First-principles data

tetragonal Zr2RhIrBi2 (space group I-42d, #122) | r2SCAN+rVV10, averaged at 300 K | avg. m_h* 0.56 m0
orthorhombic ZrNiPt2 (space group Cmcm, #63) | r²SCAN | density 14.72 g/cm3 | energy above the convex hull of competing phases -21 meV/atom | cohesive energy (E_coh) 6.36 eV per atom | electronic DOS g(E_F) 0.13 per eV per atom
tetragonal KPdH2 (space group P4/mmm, #123), element: H | r²SCAN | average hydrogen binding energy E_b 0.78 eV per atom | volume expansion on H insertion, relative to the empty host 22.7 % | E_hull of the fully H-depleted phase (that phase excluded from the hull) 273 meV/atom
tetragonal MgAu2SnSe4 (space group I-4, #82) | r2SCAN+rVV10 | volume per atom 26.6 Å^3/atom